DFT results

compound  space group  functional  density of states N(E) averaged over approximately EF ± 0.2 eV [states/eV per atom]
Ti2SnS2Se4  P3m1, trigonal  rev-vdW-DF2  0.201